Crystal	Symmetry	System	Theory	Remark	Result
hexagonal MoTe2	-	La at the Mo position	r²SCAN+rVV10 with HSE06 band edges	the carriers may be the host's own; such peaks were too low in GaN; this method missed its lab check on levels	emission peak if radiative (electron capture at charge 0) 0.60 eV
Mg3CdTe4	P-43m	interstitial Cr, an ordered alloy	r²SCAN+rVV10 with HSE06 band edges	a lower state may be missing; such peaks were too low in GaN	emission peak if radiative (electron capture at charge +2) 2.07 eV
cubic GaAl3P4	P-43m, No. 215	C in an interstitial position, alloy with ordered site occupancies	r²SCAN with HSE06 band edges	a lower state may be missing; such peaks were too low in GaN	emission peak if radiative (electron capture at charge +1) 1.12 eV
rhombohedral BaTiO3	-	Mg at the Ti position	r²SCAN with HSE06 band edges + a polaron self-interaction correction	a charge may not be stable; such peaks were too low in GaN	emission peak if radiative (electron capture at charge -1) 2.32 eV
orthorhombic Si2CN4	Aea2, No. 41	Sr at the Si position	r²SCAN with HSE06 band edges + a polaron self-interaction correction	such peaks were too low in GaN	emission peak if radiative (electron capture at charge -1) 2.36 eV
orthorhombic Sb2Se3	Pnma, No. 62	Au at the Sb position, Wyckoff position 4c, coordinated by 6 Se at an average distance of 2.95 Å	r²SCAN+rVV10 with HSE06 band edges	a charge may not be stable; such peaks were too low in GaN	emission peak if radiative (hole capture at charge -2) 0.42 eV
Al2SbAs	P-4m2	P on Al's site, an ordered alloy	r²SCAN+rVV10 with HSE06 band edges	such peaks were too low in GaN	emission peak if radiative (hole capture at charge 0) 0.55 eV
cubic La2O3	-	Ar in an interstitial position	r²SCAN with HSE06 band edges	the carriers may be the host's own; a lower state may be missing; such peaks were too low in GaN	emission peak if radiative (hole capture at charge -1) 3.58 eV
ZrSiO4	I41/amd	interstitial Ni	r²SCAN with HSE06 band edges	a lower state may be missing; such peaks were too low in GaN	emission peak if radiative (hole capture at charge +1) 2.02 eV
zinc-blende BP	-	Pt at the B position	r²SCAN with HSE06 band edges	such peaks were too low in GaN	emission peak if radiative (electron capture at charge +1) 0.96 eV
cubic Sc2O3	Ia-3, No. 206	Co in an interstitial position	r²SCAN with HSE06 band edges	a lower state may be missing; such peaks were too low in GaN	emission peak if radiative (electron capture at charge +2) 2.47 eV
orthorhombic MgZnO2	Pmc21, No. 26	Rh at the Zn position, alloy with ordered site occupancies	r²SCAN with HSE06 band edges	such peaks were too low in GaN	emission peak if radiative (hole capture at charge 0) 1.02 eV